Calculated properties

r²SCAN+D4 run on In1 La1 O1 Se2(100) surface [P4/nmm, #129], t_film = 8.2 Å finished: electron affinity (EA) = 3.00 eV
HSE06 run on Ba2AuP, (110) film, about 8 Å thick (on the ordered crystal's own axes), with As for the outermost P finished: electron affinity (EA) = 2.51 eV
PBEsol run on Br4 Cs5 H1(110) surface [I4/mmm, #139], t_film = 10.7 Å finished: electron affinity (EA) = 1.14 eV
r²SCAN+D4 run on ordered Ba0.5Sr0.5Te(11-20) surface [R3m, #160], t_film = 7.0 Å finished: electron affinity (EA) = 2.05 eV
PBEsol run on Ba2 O5 Y2(010) surface [C2/m, #12], t_film = 4.3 Å finished: electron affinity (EA) = 1.07 eV
r²SCAN+D3(BJ) run on Bi2 F12 Zn1, oxygen incorporated on the fluorine sublattice (O_F) (site 2 of 6) in a sheet, dopant: O, 8.33% finished: electron affinity (EA) = 8.40 eV
HISS run on ordered Hg0.5Zn0.5Se(010) surface [Cm, #8], t_film = 10.3 Å finished: electron affinity (EA) = 4.28 eV
HSEsol run on Na4 Se4 Sn1(101) surface [P-42_1c, #114], t_film = 10.8 Å finished: electron affinity (EA) = 2.67 eV
HSE06 run on F6 Ni1 Pb1(10-10) surface [R-3, #148], t_film = 4.5 Å finished: electron affinity (EA) = 5.92 eV
r2SCAN run on K2PuCl6 [C2/m], (001) surface, 12.0 Å film (remark: doubtful: the cells may differ in a second way, such as a distortion that only some of them made, so their differences needn't come from the stated change) finished: electron affinity (EA) = 5.35 eV
MGGAC run on Cd1 Ge1 S4 Tl2(100) surface [I-42m, #121], t_film = 11.5 Å finished: electron affinity (EA) = 4.85 eV
HISS run on ordered Cd0.2Hg0.4Zn0.4Se(010) surface [Imm2, #44], t_film = 6.3 Å finished: electron affinity (EA) = 4.03 eV
HISS run on ordered GaTe0.5S0.5, neutral missing gallium atom (v_Ga) (next to 1 Ga, 2 S and 1 Te) in a sheet, 32-atom supercell (remark: doubtful) finished: electron affinity (EA) = 6.08 eV
N12 run on CaHgI2 [R-3m], (11-20) surface, 11.0 Å film finished: electron affinity (EA) = 2.29 eV
optB86b-vdW run on ordered CaSe0.8Te0.2(001) surface [I4/m, #87], t_film = 11.9 Å finished: electron affinity (EA) = 2.84 eV
PBEsol run on Sr3As2 [P-3m1], (0001) surface, 13.5 Å film finished: electron affinity (EA) = 2.04 eV
r²SCAN+rVV10 run on Cd3 S2 Te1(10-10) surface [P6_3mc, #186], t_film = 3.7 Å finished: electron affinity (EA) = 3.54 eV
PBEsol run on Cs2KCrBr6 [Fm-3m], (110) surface, 15.7 Å film finished: electron affinity (EA) = 4.10 eV
PBEsol run on Ag2 Be1 I4(101) surface [I-42m, #121], t_film = 5.6 Å finished: electron affinity (EA) = 2.98 eV
r2SCAN run on As2 B1 Ga2 Sb1(100) surface [Imm2, #44], t_film = 3.9 Å finished: electron affinity (EA) = 3.73 eV
HSEsol+SOC run on Ca1 Ge1 Mg1(001) surface [Pnma, #62], t_film = 8.3 Å finished: electron affinity (EA) = 2.37 eV
vdW-DF run on Al2 As2 B1 P1(11-20) surface [P3m1, #156], t_film = 7.5 Å finished: electron affinity (EA) = 4.25 eV
PBEsol run on ordered Cs0.2Rb0.8Br(001) surface [Immm, #71], t_film = 12.2 Å finished: electron affinity (EA) = 1.60 eV
HSE06 run on La4 N2 S1 Se2(010) surface [C2/m, #12], t_film = 6.0 Å finished: electron affinity (EA) = 2.94 eV